Task: estimate the GGA-PBE result for Be4La2YScO10 (space group P1) (remark: doubtful: it includes the strain energy of another functional's geometry).
Answer: energy of mixing from Be2LaYO5 and Be2LaScO5 in the Cc structure 13.26 meV/atom